{"compound": "calcium hafnium oxide Ca3HfO5", "space_group": "P21/c", "method": "r2SCAN", "formation energy [eV per atom]": -3.42}
{"compound": "Ti3MnFe4Co4AlSi3", "space_group": "Fm-3m", "method": "r2SCAN", "formation energy [eV per atom]": -0.48}